Computed values

Within r2SCAN meta-GGA, Ta₂Y₅LaO₁₄ [C2/m, no. 12] is found to have a directionally averaged hole effective mass (harmonic mean) of 1.977 mₑ.